Relaxed structures from a DFT study of these cases:
- an O vacancy with added NH near the interface of amorphous SiO2 on amorphous InGaZnO4
- an O vacancy near the interface of amorphous SiO2 on amorphous InGaZnO4

They can include metastable forms and reference structures, such as a clean host or a free molecule. Learned potentials proposed many of the starting structures, and made any amorphous part.

A periodic cell (Ga20HIn20NO149Si35Zn20, charge +1, net moment 1 μB), relaxed in r2SCAN:
246
Lattice="11 0 0 0 11 0 0 0 26.3236" pbc="T T T"
Si 9.339 10.089 0.112
O 4.753 10.278 0.083
O 7.645 9.97 0.182
O 6.73 1.885 0.417
O 9.785 0.55 0.498
O 1.559 7.462 0.523
Zn 8.844 2.143 0.606
O 4.653 3.742 0.577
Zn 0.458 5.774 0.585
Ga 6.289 0.147 0.735
O 2.155 2.496 0.731
O 2.095 10.412 0.816
In 5.417 5.793 0.928
O 9.552 6.009 1.005
O 6.65 7.469 1.162
O 10.018 9.021 1.161
In 8.643 7.57 1.896
Ga 0.919 8.721 1.89
Zn 3.004 3.874 1.96
In 1.872 0.996 2.192
O 9.051 3.219 2.195
O 1.063 4.725 2.203
O 6.045 10.784 2.501
O 4.296 5.41 2.673
Zn 4.599 9.38 2.688
O 2.705 8.456 2.836
Ga 10.691 3.608 2.872
O 10.956 7.479 3.09
O 0.718 10.248 3.141
O 6.001 2.843 3.179
O 3.491 10.929 3.333
O 0.47 2.028 3.38
O 3.145 2.54 3.431
Zn 7.852 2.464 3.459
Zn 3.659 6.991 3.743
O 8.16 8.547 3.675
Ga 5.538 4.512 3.781
O 7.001 5.63 3.904
Zn 0.799 5.907 3.886
Zn 7.385 10.281 3.87
In 5.012 1.209 3.999
O 8.541 0.818 4.242
Ga 2.23 9.836 4.154
O 5.128 8.228 4.263
O 10.355 4.526 4.509
In 10.62 0.599 4.67
In 9.952 8.171 4.791
O 2.402 6.148 4.94
Zn 6.824 7.409 4.858
Ga 2.51 2.217 5.137
In 8.393 4.935 5.341
O 6.149 10.904 5.295
O 1.728 0.561 5.404
O 4.745 4.599 5.444
O 7.265 3.156 5.609
O 2.63 9.007 5.713
O 10.579 9.825 5.785
O 4.216 1.901 5.902
O 8.571 6.955 5.86
Zn 5.011 9.315 5.967
O 0.168 6.987 6.115
O 10.065 1.845 6.331
O 1.835 3.556 6.272
Zn 10.835 3.637 6.334
Ga 3.131 4.982 6.281
In 7.874 1.217 6.359
Ga 1.873 7.519 6.506
Ga 5.608 3.511 6.714
O 6.186 7.946 6.962
In 1.942 10.479 7.247
O 9.395 4.758 7.279
O 2.992 6.386 7.454
Ga 9.963 6.606 7.498
O 8.165 10.484 7.476
Ga 4.445 0.981 7.615
O 6.075 1.839 7.619
Zn 10.019 9.786 7.649
O 4.213 10.157 7.563
O 6.529 4.895 7.697
O 3.958 3.902 7.88
Ga 7.487 8.828 7.906
O 2.697 1.256 8.22
O 1.527 8.611 8.176
Zn 10.305 1.638 8.348
Zn 5.609 6.609 8.339
O 9.172 8.086 8.328
Ga 2.34 3.039 8.412
O 8.419 2.202 8.479
O 0.277 10.978 8.488
Ga 7.946 4.02 8.551
O 0.505 3.235 8.73
O 0.302 6.146 8.801
Ga 6.713 1.537 9.415
In 2.233 6.966 9.398
O 4.315 7.646 9.487
O 6.794 9.156 9.607
O 4.969 0.731 9.708
Ga 10.749 4.648 9.681
In 4.697 9.633 9.698
Zn 4.782 4.164 9.774
O 8.906 4.797 9.93
O 6.538 3.322 9.997
Zn 0.87 9.648 9.995
O 3.083 3.057 10.219
O 6.24 6.106 10.4
O 3.447 5.582 10.576
H 9.292 7.647 10.624
O 2.796 10.118 10.731
O 7.526 0.824 10.914
In 3.066 1.129 10.884
In 8.231 9.861 10.895
O 10.233 10.369 10.856
O 1.371 8.015 11.101
Ga 7.902 5.84 11.151
O 0.531 4.94 11.332
Ga 4.747 6.771 11.276
O 9.776 2.52 11.454
Zn 2.359 4.271 11.527
N 9.072 7.25 11.544
In 7.765 2.728 11.82
Ga 10.554 0.895 11.864
O 1.252 1.583 11.962
O 4.742 8.515 12.051
In 0.147 6.879 12.372
O 5.714 2.62 12.532
Zn 10.578 3.847 12.649
O 7.62 4.692 12.572
In 2.674 8.934 12.719
O 7.525 9.571 12.831
O 3.594 1.116 12.998
O 4.546 5.756 13.061
O 9.909 0.053 13.446
O 2.169 6.863 13.413
Zn 8.539 7.978 13.375
Si 5.057 1.487 13.54
O 2.455 4.157 13.456
Ga 5.748 9.163 13.544
O 10.23 5.49 13.682
O 10.415 8.395 13.733
O 5.9 0.151 13.762
O 1.37 10.189 13.765
Zn 7.902 0.225 13.856
In 6.001 4.417 13.863
Si 3.099 5.616 13.898
In 1.856 2 13.961
O 8.202 2.132 14.025
O 10.848 2.678 14.175
Si 10.839 9.89 14.174
O 6.752 7.724 14.33
O 4.087 9.177 14.53
O 5.078 2.646 14.701
Si 9.449 2.565 15.005
Si 9.791 5.46 15.237
O 3.462 5.608 15.475
O 8.723 6.661 15.517
O 9.089 4.04 15.571
O 6.402 5.341 15.569
Si 7.085 6.771 15.632
O 10.4 10.048 15.74
O 2.296 1.988 15.898
O 0.111 5.632 16.136
Si 4.038 9.635 16.108
O 9.69 1.553 16.236
O 5.369 10.529 16.316
O 7.893 10.747 16.437
O 2.735 10.478 16.529
Si 9.5 0.007 16.671
O 4.442 3.679 17.012
Si 3.643 5.074 17.002
O 6.647 7.494 17.002
Si 2.487 0.984 17.123
O 4.173 8.395 17.118
Si 6.514 0.135 17.257
O 6.292 1.737 17.372
O 2.155 4.911 17.638
Si 0.636 5.477 17.644
O 4.542 6.046 17.945
Si 5.273 7.479 17.872
O 3.774 1.396 18.043
Si 4.965 2.49 17.96
O 1.206 0.989 18.102
O 9.894 10.766 18.206
O 0.616 6.97 18.277
O 10.642 4.519 18.497
O 6.498 10.503 18.743
Si 10.924 0.72 19.031
O 10.072 2.064 19.316
O 5.751 8.047 19.32
O 5.365 3.088 19.412
O 2.632 8.06 19.625
Si 1.171 7.363 19.73
Si 10.367 3.572 19.782
Si 5.885 9.569 19.912
O 4.357 9.934 20.328
O 0.378 0.033 20.407
O 3.143 4.031 20.418
O 0.182 8.403 20.475
O 1.32 6.013 20.595
O 0.685 3.487 20.702
Si 4.719 3.85 20.672
O 9.143 4.133 20.708
O 5.302 5.351 20.881
Si 3.353 8.797 20.883
Si 1.793 4.564 21.103
Si 0.637 9.726 21.309
O 6.737 9.736 21.264
O 2.197 9.552 21.723
O 4.08 7.642 21.773
O 4.962 2.996 22.021
Si 5.049 6.389 22.097
Si 8.836 3.966 22.29
O 6.511 6.952 22.448
O 7.54 3.043 22.529
O 1.96 4.691 22.697
O 10.823 9.855 22.676
O 6.078 0.822 22.847
Si 6.755 10.352 22.784
O 8.93 8.043 22.871
Si 6.114 2.419 22.991
O 10.166 3.403 23.013
O 8.567 5.405 23.055
O 8.331 10.606 23.104
Si 7.885 6.884 23.249
O 4.409 5.541 23.353
Si 9.454 9.495 23.408
Si 2.952 5.036 23.907
O 6.085 9.367 23.854
O 5.782 2.86 24.52
Si 10.58 3.413 24.584
O 2.381 6.32 24.731
O 0.75 2.325 24.82
O 2.988 3.672 24.8
O 7.606 6.929 24.858
O 9.742 9.475 24.99
O 3.003 0.902 25.142
O 2.84 9.065 25.084
O 10.917 4.903 25.183
O 9.144 3.144 25.334
Si 2.256 2.348 25.434
In 8.718 5.247 25.636
In 6.194 8.446 25.648
Si 2.762 7.553 25.714
Si 3.155 10.452 25.907
Si 5.953 3.199 26.092
O 4.317 7.269 26.197
O 6.885 4.539 26.311

A periodic cell (Ga20HIn20NO149Si35Zn20, charge +1, net moment 1 μB), relaxed in r2SCAN:
246
Lattice="11 0 0 0 11 0 0 0 26.3236" pbc="T T T"
O 6.881 4.534 -0.002
Si 9.319 10.073 0.117
O 4.74 10.277 0.108
O 7.625 9.954 0.177
O 6.722 1.881 0.401
O 9.76 0.542 0.474
O 1.55 7.466 0.513
Zn 8.838 2.144 0.601
O 4.644 3.737 0.573
Zn 0.443 5.778 0.592
Ga 6.291 0.146 0.735
O 2.162 2.495 0.734
O 2.082 10.409 0.815
In 5.404 5.79 0.904
O 9.533 6.015 0.994
O 6.614 7.484 1.172
O 9.995 9.028 1.194
In 8.61 7.567 1.884
Ga 0.943 8.718 1.884
Zn 3.025 3.862 1.968
In 1.916 0.996 2.199
O 9.066 3.205 2.197
O 1.081 4.717 2.196
O 6.1 10.775 2.506
O 4.34 5.393 2.676
Zn 4.652 9.363 2.658
O 2.752 8.446 2.815
Ga 10.712 3.593 2.862
O 0.015 7.455 3.071
O 0.765 10.231 3.146
O 6.044 2.828 3.168
O 3.545 10.923 3.307
O 0.487 2.009 3.36
O 3.181 2.531 3.449
Zn 7.894 2.427 3.476
Zn 3.714 6.986 3.723
O 8.184 8.493 3.713
Ga 5.583 4.494 3.779
Zn 0.86 5.886 3.888
Zn 7.424 10.245 3.884
In 5.069 1.189 4.004
O 7.042 5.623 3.952
Ga 2.294 9.823 4.135
O 5.177 8.219 4.24
O 8.593 0.774 4.251
O 10.381 4.507 4.503
In 10.681 0.562 4.651
In 10.008 8.134 4.76
O 2.48 6.127 4.929
Zn 6.851 7.384 4.893
Ga 2.599 2.199 5.173
O 6.188 10.869 5.3
O 1.8 0.544 5.4
O 4.801 4.559 5.446
In 8.409 4.891 5.376
O 7.312 3.095 5.584
O 2.751 9.002 5.69
O 10.688 9.766 5.749
O 4.306 1.885 5.93
O 8.687 6.919 5.932
Zn 5.011 9.305 5.942
O 0.275 6.953 6.054
O 10.139 1.782 6.331
O 1.898 3.543 6.284
Zn 10.902 3.567 6.262
Ga 3.198 4.964 6.282
In 7.946 1.194 6.37
Ga 1.971 7.514 6.474
Ga 5.659 3.46 6.721
O 6.224 7.897 6.922
In 2.059 10.472 7.246
O 9.484 4.653 7.257
O 8.282 10.362 7.347
O 3.088 6.384 7.444
Ga 10.072 6.468 7.378
O 6.181 1.782 7.643
O 6.62 4.875 7.632
Zn 10.132 9.838 7.587
O 4.289 10.135 7.594
Ga 4.537 0.958 7.682
O 4.041 3.898 7.903
Ga 7.44 8.852 7.882
O 1.559 8.593 8.107
O 2.778 1.263 8.218
Zn 5.572 6.556 8.306
O 9.213 7.977 8.338
Zn 10.406 1.652 8.363
O 8.516 2.156 8.485
Ga 2.426 3.038 8.458
O 0.378 10.979 8.459
Ga 7.973 3.979 8.589
O 0.588 3.232 8.788
O 0.326 6.142 8.77
H 9.331 7.801 9.296
In 2.261 6.991 9.377
Ga 6.827 1.457 9.473
O 4.347 7.655 9.482
O 6.869 9.187 9.586
O 5.048 0.717 9.729
Ga 10.763 4.646 9.679
Zn 4.87 4.145 9.845
In 4.76 9.623 9.782
O 6.65 3.292 9.93
O 8.92 4.938 9.884
Zn 0.958 9.742 10.026
O 3.169 3.074 10.252
O 6.189 6.034 10.387
O 3.411 5.606 10.573
O 2.848 10.161 10.762
O 10.315 10.455 10.805
O 7.673 0.723 10.954
In 3.165 1.169 10.987
In 8.383 9.675 10.97
O 1.382 8.062 11.056
Ga 7.872 5.902 11.171
O 0.518 5.01 11.327
Ga 4.726 6.748 11.302
N 9.047 7.433 11.295
O 9.764 2.63 11.402
Zn 2.343 4.286 11.524
Ga 10.569 1.004 11.794
In 7.734 2.747 11.825
O 1.277 1.678 11.953
O 4.762 8.518 12.039
O 5.694 2.546 12.346
In 0.091 6.965 12.283
Zn 10.561 3.922 12.648
O 7.563 4.74 12.571
In 2.677 8.961 12.731
O 7.575 9.423 12.881
O 3.593 1.134 13.066
O 4.525 5.765 13.075
O 9.89 0.123 13.352
O 2.139 6.91 13.381
Si 5.101 1.56 13.532
O 2.416 4.211 13.459
O 5.924 0.145 13.61
Zn 7.88 0.269 13.638
O 10.162 5.599 13.642
O 10.356 8.462 13.639
Ga 5.718 9.209 13.555
O 1.334 10.213 13.725
In 5.906 4.259 13.883
Si 3.069 5.67 13.898
Zn 8.509 8.071 13.913
In 1.888 2.081 13.986
O 8.189 2.158 13.979
O 10.829 2.736 14.142
Si 10.798 9.964 14.099
O 6.592 7.824 14.532
O 4.034 9.246 14.504
O 5.101 2.548 14.782
Si 9.428 2.591 14.964
Si 9.723 5.495 15.197
O 9.044 4.07 15.52
O 6.319 5.3 15.54
O 3.38 5.68 15.486
O 8.607 6.687 15.47
O 10.285 10.063 15.649
Si 6.936 6.731 15.702
O 2.087 2.045 15.959
O 0.002 5.718 16.134
Si 4.019 9.717 16.081
O 9.665 1.579 16.193
O 5.345 10.626 16.252
O 2.706 10.54 16.505
O 7.853 10.771 16.486
Si 9.453 0.039 16.64
Si 3.54 5.127 17.014
Si 2.445 1.034 17.134
O 4.376 3.768 17.051
O 6.61 7.352 17.145
O 4.206 8.478 17.086
Si 6.464 0.202 17.248
O 6.29 1.803 17.391
O 2.041 4.918 17.609
Si 0.542 5.519 17.637
Si 4.943 2.555 17.93
Si 5.191 7.508 17.923
O 3.768 1.443 17.995
O 4.358 6.134 17.992
O 1.24 0.982 18.207
O 9.918 10.779 18.152
O 0.565 7.005 18.286
O 10.54 4.565 18.486
O 6.391 10.54 18.726
Si 10.896 0.731 19.037
O 10.035 2.081 19.283
O 5.343 3.12 19.402
O 5.651 8.097 19.366
O 2.583 8.124 19.628
Si 1.14 7.39 19.734
Si 10.308 3.591 19.759
Si 5.813 9.628 19.924
O 0.258 0.038 20.44
O 3.103 4.005 20.419
O 4.298 9.998 20.381
O 0.136 8.401 20.5
O 1.33 6.034 20.582
O 0.633 3.523 20.669
Si 4.686 3.867 20.658
O 9.094 4.133 20.711
O 5.229 5.386 20.859
Si 3.298 8.843 20.902
Si 1.761 4.571 21.087
Si 0.57 9.736 21.327
O 6.701 9.783 21.259
O 2.133 9.586 21.739
O 4.024 7.677 21.784
O 4.957 3.028 22.014
Si 4.992 6.415 22.083
Si 8.813 3.962 22.294
O 6.464 6.955 22.437
O 7.534 3.021 22.544
O 1.918 4.687 22.687
O 10.772 9.849 22.704
Si 6.708 10.363 22.792
O 6.035 0.833 22.868
O 8.88 8.034 22.874
Si 6.09 2.431 22.99
O 10.155 3.417 23.012
O 8.523 5.398 23.065
O 8.281 10.594 23.148
Si 7.833 6.876 23.245
O 4.365 5.554 23.338
Si 9.405 9.478 23.429
O 6.021 9.369 23.847
Si 2.914 5.04 23.892
O 5.76 2.884 24.517
Si 10.57 3.417 24.583
O 2.346 6.328 24.716
O 0.738 2.328 24.828
O 2.965 3.682 24.795
O 7.553 6.92 24.856
O 9.711 9.425 25.009
O 2.997 0.904 25.145
O 2.835 9.07 25.08
O 10.904 4.906 25.186
O 9.133 3.147 25.33
Si 2.248 2.353 25.435
In 8.705 5.25 25.62
In 6.163 8.45 25.638
Si 2.745 7.553 25.697
Si 3.146 10.454 25.908
Si 5.945 3.198 26.088
O 4.3 7.258 26.176

A periodic cell (Ga20HIn20NO149Si35Zn20, charge +1, net moment 1 μB), relaxed in r2SCAN:
246
Lattice="11 0 0 0 11 0 0 0 26.3236" pbc="T T T"
Si 9.329 10.083 0.102
O 4.759 10.295 0.057
O 7.636 9.976 0.186
O 9.792 0.553 0.422
O 6.736 1.897 0.421
Zn 8.856 2.143 0.548
Zn 0.459 5.805 0.548
O 1.564 7.486 0.503
O 4.655 3.746 0.579
Ga 6.286 0.157 0.725
O 2.165 2.497 0.717
O 2.108 10.418 0.802
In 5.417 5.804 0.924
O 9.553 6.036 0.974
O 6.639 7.488 1.15
O 10.015 9.049 1.176
Zn 3.016 3.878 1.946
In 8.632 7.587 1.87
Ga 0.941 8.737 1.876
O 9.074 3.248 2.122
O 1.091 4.741 2.149
In 1.904 1 2.184
O 6.056 10.8 2.494
O 4.303 5.416 2.669
Zn 4.624 9.386 2.691
Ga 10.727 3.61 2.794
O 2.738 8.466 2.827
O 10.993 7.482 3.059
O 0.746 10.25 3.13
O 6.035 2.854 3.204
O 0.458 2.018 3.312
O 3.515 10.943 3.325
Zn 7.883 2.442 3.353
O 3.159 2.556 3.437
Zn 3.694 7.008 3.746
O 8.175 8.563 3.652
Ga 5.542 4.523 3.781
O 6.999 5.654 3.843
Zn 0.851 5.918 3.843
Zn 7.41 10.293 3.852
In 5.036 1.216 4.004
Ga 2.255 9.847 4.146
O 8.557 0.845 4.202
O 5.157 8.246 4.27
O 10.405 4.522 4.434
In 10.64 0.618 4.649
In 9.981 8.191 4.745
O 2.433 6.154 4.927
Zn 6.848 7.423 4.867
Ga 2.571 2.219 5.162
In 8.449 4.944 5.192
O 6.19 10.921 5.288
O 1.747 0.579 5.386
O 4.766 4.615 5.452
O 7.311 3.213 5.666
O 2.676 9.03 5.707
O 10.59 9.842 5.744
O 8.609 6.937 5.785
O 4.272 1.912 5.914
Zn 5.041 9.335 5.982
O 0.208 7.012 6.069
Zn 10.875 3.618 6.242
In 7.868 1.231 6.327
O 10.067 1.856 6.314
O 1.853 3.563 6.266
Ga 3.144 4.996 6.284
Ga 1.904 7.545 6.493
Ga 5.633 3.544 6.733
O 6.222 7.964 6.957
O 9.478 4.785 7.156
In 1.985 10.499 7.242
Ga 10.002 6.641 7.436
O 2.998 6.4 7.451
O 8.189 10.523 7.454
Zn 10.044 9.811 7.613
O 4.259 10.183 7.581
Ga 4.489 1.012 7.682
O 6.113 1.892 7.659
O 6.552 4.931 7.709
O 3.941 3.908 7.884
Ga 7.501 8.879 7.916
O 2.711 1.279 8.168
O 9.194 8.111 8.231
O 1.543 8.63 8.153
Zn 10.312 1.637 8.342
Ga 8.102 4.079 8.284
Ga 2.31 3.032 8.418
Zn 5.642 6.662 8.377
O 8.448 2.27 8.494
O 0.3 10.994 8.452
O 0.483 3.252 8.753
O 0.294 6.168 8.79
In 2.238 7.003 9.388
Ga 6.787 1.612 9.461
O 4.311 7.665 9.512
O 6.823 9.141 9.618
O 4.994 0.793 9.708
Ga 10.732 4.682 9.68
In 4.755 9.659 9.723
Zn 4.666 4.147 9.76
O 8.864 4.899 9.81
Zn 0.915 9.712 10.007
O 6.486 3.416 10.059
O 3.028 3.05 10.232
H 9.226 7.182 10.333
O 6.197 6.158 10.431
O 3.377 5.584 10.6
O 2.841 10.161 10.74
O 7.587 0.665 10.83
Ga 7.364 4.891 10.922
O 10.324 10.436 10.874
In 3.159 1.162 11.014
In 8.356 9.668 10.974
O 1.403 8.046 11.102
N 9.319 7.635 11.249
Ga 4.689 6.752 11.321
O 0.438 4.948 11.364
O 9.666 2.476 11.543
Zn 2.265 4.253 11.543
Ga 10.602 0.916 11.922
O 1.276 1.669 12.017
O 4.733 8.492 12.07
In 7.706 2.263 12.168
O 5.629 2.371 12.416
In 0.169 6.913 12.373
O 7.55 4.384 12.643
Zn 10.401 3.875 12.662
In 2.692 8.976 12.722
O 7.591 9.408 12.945
O 3.538 0.968 13.121
O 4.54 5.685 13.082
O 2.167 6.861 13.405
O 9.88 0.019 13.474
O 2.424 4.162 13.478
Si 5.028 1.411 13.613
Ga 5.734 9.116 13.559
O 5.929 0.057 13.723
O 10.091 5.555 13.653
Zn 8.519 7.919 13.776
O 10.384 8.354 13.774
O 1.335 10.141 13.768
In 5.827 4.131 13.942
Si 3.089 5.616 13.912
In 1.881 2.064 14.034
Zn 7.887 0.013 14.148
O 10.8 2.688 14.172
Si 10.818 9.866 14.19
O 8.168 1.964 14.252
O 6.605 7.648 14.422
O 4.061 9.159 14.541
O 4.984 2.439 14.836
Si 9.469 2.525 15.088
Si 9.721 5.448 15.23
O 3.419 5.621 15.498
O 8.608 6.626 15.513
O 9.073 4.015 15.594
O 6.353 5.189 15.556
Si 6.942 6.64 15.667
O 10.372 10.006 15.764
O 2.044 2.022 16.014
O 0.034 5.687 16.119
Si 4.033 9.658 16.101
O 9.787 1.541 16.326
O 5.389 10.528 16.293
O 7.907 10.775 16.417
O 2.736 10.523 16.483
Si 9.527 10.995 16.718
Si 3.56 5.085 17.033
O 4.383 3.718 17.079
O 6.575 7.341 17.064
O 4.168 8.442 17.14
Si 2.44 0.987 17.156
Si 6.503 0.155 17.252
O 6.293 1.749 17.397
O 2.057 4.9 17.622
Si 0.56 5.505 17.632
Si 5.2 7.471 17.916
O 3.766 1.395 18.017
Si 4.946 2.501 17.952
O 4.39 6.085 18.006
O 1.239 0.863 18.233
O 0.579 6.994 18.274
O 9.875 10.732 18.256
O 10.551 4.554 18.475
O 6.511 10.483 18.718
Si 10.899 0.698 19.092
O 10.066 2.07 19.29
O 5.719 8.052 19.344
O 5.356 3.061 19.422
O 2.613 8.116 19.598
Si 1.168 7.387 19.716
Si 10.325 3.587 19.755
Si 5.881 9.581 19.907
O 4.359 9.967 20.325
O 3.122 3.99 20.419
O 0.256 0.047 20.514
O 0.18 8.408 20.488
O 1.363 6.034 20.566
O 0.65 3.529 20.663
Si 4.703 3.834 20.667
O 9.1 4.125 20.691
O 5.26 5.349 20.856
Si 3.343 8.832 20.864
Si 1.782 4.572 21.082
O 6.746 9.754 21.249
Si 0.618 9.721 21.348
O 4.056 7.659 21.745
O 2.194 9.593 21.708
O 4.958 3.003 22.03
Si 5.017 6.398 22.064
Si 8.821 3.963 22.277
O 6.485 6.949 22.412
O 7.539 3.027 22.533
O 1.934 4.696 22.68
O 10.849 9.781 22.745
O 8.901 8.026 22.845
Si 6.768 10.356 22.774
O 6.084 0.82 22.854
Si 6.109 2.418 22.994
O 10.169 3.418 22.982
O 8.539 5.398 23.041
O 8.349 10.597 23.094
Si 7.85 6.875 23.226
O 4.383 5.556 23.326
Si 9.441 9.457 23.416
O 6.098 9.361 23.834
Si 2.932 5.048 23.887
O 5.779 2.86 24.524
Si 10.579 3.433 24.554
O 2.366 6.335 24.713
O 0.746 2.345 24.807
O 2.982 3.689 24.787
O 7.57 6.921 24.835
O 9.691 9.4 25.002
O 2.996 0.912 25.119
O 2.849 9.077 25.06
O 10.909 4.923 25.156
O 9.136 3.165 25.292
Si 2.253 2.36 25.419
In 8.71 5.26 25.615
In 6.184 8.455 25.633
Si 2.764 7.566 25.691
Si 3.159 10.464 25.885
Si 5.955 3.208 26.091
O 4.316 7.27 26.173
O 6.884 4.548 26.31

A periodic cell (Ga20HIn20NO149Si35Zn20, charge +2), relaxed in r2SCAN:
246
Lattice="11 0 0 0 11 0 0 0 26.3236" pbc="T T T"
O 6.886 4.54 0.001
Si 9.315 10.091 0.116
O 4.722 10.27 0.134
O 7.625 9.97 0.187
O 6.721 1.89 0.423
O 9.756 0.553 0.521
O 1.554 7.465 0.524
Zn 8.827 2.155 0.618
O 4.649 3.752 0.586
Zn 0.453 5.783 0.57
Ga 6.276 0.153 0.731
O 2.162 2.499 0.739
O 2.057 10.4 0.824
In 5.411 5.798 0.919
O 9.544 6.01 1.004
O 6.633 7.483 1.172
O 10.003 9.034 1.173
In 8.627 7.572 1.892
Ga 0.925 8.745 1.868
Zn 3.017 3.875 1.959
In 1.88 1.005 2.195
O 9.05 3.221 2.212
O 1.07 4.735 2.194
O 6.059 10.805 2.506
Zn 4.612 9.394 2.647
O 4.307 5.421 2.681
O 2.725 8.465 2.828
Ga 10.699 3.624 2.868
O 10.98 7.499 3.088
O 6.009 2.862 3.184
O 0.729 10.254 3.16
O 3.502 10.94 3.326
O 0.468 2.037 3.364
Zn 7.858 2.49 3.495
O 3.154 2.552 3.452
Zn 3.679 7.003 3.731
O 8.169 8.558 3.683
Ga 5.551 4.532 3.786
O 7.013 5.651 3.929
Zn 0.83 5.924 3.855
Zn 7.403 10.295 3.857
In 5.02 1.224 3.995
Ga 2.254 9.831 4.141
O 8.559 0.828 4.261
O 5.14 8.25 4.251
O 10.369 4.55 4.504
In 10.653 0.606 4.66
In 9.976 8.189 4.784
O 2.417 6.17 4.945
Zn 6.835 7.427 4.87
Ga 2.549 2.233 5.169
O 6.167 10.908 5.279
O 1.75 0.582 5.421
In 8.403 4.95 5.367
O 4.766 4.604 5.455
O 7.301 3.155 5.589
O 2.639 9.026 5.718
O 10.562 9.852 5.794
O 4.253 1.911 5.93
O 8.598 6.972 5.865
Zn 5.021 9.336 5.947
O 0.186 7.024 6.131
O 10.126 1.869 6.327
O 1.869 3.577 6.295
Zn 10.876 3.681 6.299
Ga 3.157 4.997 6.285
In 7.91 1.229 6.359
Ga 1.902 7.523 6.486
Ga 5.634 3.509 6.723
O 6.194 7.945 6.919
O 9.446 4.77 7.285
In 1.992 10.506 7.254
O 3.024 6.412 7.454
Ga 9.972 6.634 7.5
O 4.237 10.163 7.55
O 8.14 10.509 7.507
O 6.136 1.83 7.612
Zn 10.007 9.833 7.649
Ga 4.496 0.986 7.659
O 6.579 4.907 7.664
O 4.014 3.938 7.916
Ga 7.486 8.824 7.898
O 1.554 8.66 8.213
O 2.738 1.28 8.259
Zn 10.381 1.699 8.329
Zn 5.527 6.583 8.262
O 9.19 8.129 8.306
O 8.508 2.208 8.442
O 0.29 0.01 8.49
Ga 2.413 3.074 8.468
Ga 7.967 4.015 8.57
O 0.575 3.27 8.794
O 0.299 6.197 8.823
Ga 6.831 1.433 9.385
In 2.227 6.988 9.404
O 4.328 7.618 9.482
O 6.788 9.09 9.593
O 5.036 0.702 9.682
Ga 10.749 4.688 9.681
In 4.727 9.603 9.709
Zn 4.903 4.148 9.847
O 6.664 3.242 9.932
O 8.905 4.891 9.921
Zn 0.904 9.648 9.977
O 3.194 3.088 10.263
O 6.08 5.888 10.417
O 3.298 5.651 10.648
O 2.823 10.128 10.722
H 9.506 7.335 10.759
O 10.291 10.345 10.817
O 7.657 0.669 10.86
In 3.149 1.144 10.912
In 8.302 9.608 10.926
O 1.341 8.047 11.137
Ga 7.783 5.808 11.155
Ga 4.681 6.728 11.32
O 9.764 2.515 11.404
O 0.486 4.973 11.363
Zn 2.321 4.244 11.54
N 8.78 7.395 11.482
Ga 10.584 0.901 11.806
In 7.739 2.643 11.799
O 1.278 1.62 11.926
O 4.76 8.498 12.039
O 5.72 2.492 12.373
In 0.33 6.855 12.52
Zn 10.499 3.85 12.624
O 7.613 4.629 12.569
In 2.723 9.016 12.723
O 7.579 9.517 12.917
O 3.594 1.069 13.012
O 4.572 5.682 13.07
O 9.897 0.046 13.366
O 2.258 6.897 13.446
Si 5.079 1.505 13.526
O 2.417 4.181 13.473
Zn 8.546 7.869 13.484
Ga 5.757 9.155 13.549
O 5.917 0.124 13.699
O 10.213 5.511 13.665
O 10.422 8.389 13.674
O 1.349 10.206 13.74
Zn 7.895 0.214 13.809
In 5.978 4.226 13.89
Si 3.144 5.601 13.921
In 1.89 2.026 13.963
O 8.196 2.101 14.023
O 10.83 2.674 14.117
Si 10.819 9.899 14.129
O 6.669 7.645 14.286
O 4.087 9.2 14.516
O 5.033 2.553 14.738
Si 9.456 2.548 14.986
Si 9.759 5.458 15.228
O 8.667 6.661 15.432
O 9.081 4.027 15.536
O 6.398 5.26 15.547
O 3.46 5.621 15.498
Si 7.01 6.712 15.598
O 10.34 10.032 15.68
O 2.138 2.033 15.936
O 0.055 5.67 16.141
Si 4.036 9.678 16.095
O 9.724 1.544 16.212
O 5.377 10.555 16.292
O 7.884 10.773 16.439
O 2.726 10.529 16.466
Si 9.491 0.004 16.655
Si 3.606 5.096 17.034
O 6.597 7.457 16.96
Si 2.459 1.009 17.12
O 4.413 3.719 17.066
O 4.158 8.443 17.112
Si 6.505 0.168 17.253
O 6.295 1.768 17.377
O 2.105 4.933 17.634
Si 0.589 5.495 17.654
Si 5.242 7.504 17.864
O 3.771 1.405 18.001
Si 4.958 2.508 17.958
O 4.48 6.093 17.969
O 1.226 0.959 18.156
O 9.911 10.751 18.179
O 0.565 6.982 18.294
O 10.596 4.522 18.489
O 6.479 10.53 18.736
Si 10.91 0.71 19.039
O 10.055 2.059 19.295
O 5.756 8.072 19.297
O 5.352 3.065 19.43
O 2.599 8.071 19.621
Si 1.143 7.367 19.742
Si 10.341 3.566 19.773
Si 5.868 9.59 19.902
O 4.336 9.941 20.311
O 0.319 0.029 20.431
O 3.127 4.029 20.418
O 0.158 8.398 20.503
O 1.306 6.011 20.596
O 0.664 3.488 20.688
Si 4.704 3.846 20.675
O 9.123 4.122 20.712
O 5.288 5.349 20.877
Si 3.332 8.807 20.873
Si 1.775 4.559 21.099
Si 0.616 9.726 21.326
O 6.711 9.75 21.263
O 2.183 9.565 21.72
O 4.068 7.65 21.755
O 4.941 3.007 22.036
Si 5.031 6.394 22.084
Si 8.821 3.96 22.293
O 6.494 6.954 22.446
O 7.526 3.04 22.541
O 1.938 4.678 22.697
O 10.816 9.851 22.704
Si 6.733 10.358 22.784
O 6.059 0.827 22.862
O 8.916 8.04 22.881
Si 6.096 2.424 22.996
O 10.151 3.397 23.02
O 8.552 5.4 23.067
O 8.311 10.601 23.109
Si 7.867 6.881 23.246
O 4.387 5.552 23.345
Si 9.437 9.494 23.414
Si 2.938 5.032 23.898
O 6.057 9.378 23.859
O 5.77 2.87 24.529
Si 10.574 3.409 24.585
O 2.363 6.311 24.736
O 0.743 2.326 24.836
O 2.983 3.672 24.802
O 7.586 6.928 24.859
O 9.72 9.477 25.001
O 2.829 9.063 25.088
O 2.992 0.896 25.161
O 10.902 4.906 25.18
Si 2.253 2.35 25.438
O 9.143 3.144 25.351
In 8.71 5.253 25.622
In 6.182 8.442 25.638
Si 2.754 7.547 25.707
Si 3.133 10.445 25.919
Si 5.947 3.205 26.095
O 4.31 7.267 26.19
